Computed values

DD-PBE0 on HSE06 geometries run on 4H-SiC, Al-on-Si substitution (Al_Si), 4H polytype, charge 0, spin 1/2, on the hexagonal site of Si, about C1 symmetry, nucleus: Si with 4 C at 1.86 to 1.90 Å, 4.83 Å from the atom with the most spin (remark: the cell is far too small for this state; sensitive to the k-mesh) finished: spin density integrated over the atom's Voronoi cell = 0.005 electrons
r2SCAN on HSE06 geometries run on c-Si, B–In complex (B_Si–In_Si), charge -1, spin 1/2, about C3v symmetry, nucleus: Si with 4 Si at 2.35 to 2.36 Å, 6.25 Å from the atom with the most spin, mean of 3 alike finished: spin density integrated over the atom's Voronoi cell = 0.019 electrons
PBEsol on HSE06 geometries run on beta-Si3N4, C in an interstitial position (C_i), charge -1, spin 1/2, about Cs symmetry, nucleus: Si with 5 N at 1.76 to 1.94 Å, 1.9 Å from the atom with the most spin finished: spin density integrated over the atom's Voronoi cell = -0.005 electrons
PBEsol on HSE06 geometries run on m-HfO2, F–vacancy complex (F_O–V_O), charge 0, spin 1/2, on the O site with 4 Hf at a mean 2.20 Å and the O site with 3 Hf at a mean 2.08 Å, about C1 symmetry, nucleus: Hf with 5 O at 2.09 to 2.22 Å and 1 F at 2.21 Å, with the most spin finished: spin density integrated over the atom's Voronoi cell = 0.290 electrons
PBEsol on HSE06 geometries run on monoclinic ZrO2 [#14], Cu-on-Zr substitution (Cu_Zr), charge 0, spin 1/2, about C1 symmetry, nucleus: Cu with 4 O at 1.81 to 1.89 Å, part of the defect, 3.07 Å from the atom with the most spin finished: spin density integrated over the atom's Voronoi cell = 0.004 electrons
PBEsol on HSE06 geometries run on Si2N2O [Cmc21], O on N's site next to interstitial H, charge -1, spin 1/2, about C1 symmetry, nucleus: Si with 1 O at 1.63 Å and 3 N at 1.73 Å, 4.99 Å from the atom with the most spin (remark: this charge is never the stable one) finished: spin density integrated over the atom's Voronoi cell = 0.011 electrons
PBEsol on HSE06 geometries run on ordered Hf0.5Zr0.5O2 [#7], vacancy–H complex (V_O–H_i), polar orthorhombic phase, Hf and Zr in alternate (001) planes, charge -2, spin 1/2, on the O site with 1 Hf and 2 Zr at a mean 2.11 Å, about C1 symmetry, nucleus: Hf with 7 O at 2.05 to 2.24 Å, 3.55 Å from the atom with the most spin finished: spin density integrated over the atom's Voronoi cell = 0.003 electrons
r2SCAN on HSE06 geometries run on α-Ge, single vacancy (V_Ge), at the measured lattice, charge -1, spin 1/2, about Cs symmetry, nucleus: Ge with 4 Ge at 2.45 to 2.47 Å, 4.2 Å from the atom with the most spin, mean of 2 alike (remark: probably depends on the cell's size; sensitive to the k-mesh) finished: spin density integrated over the atom's Voronoi cell = 0.035 electrons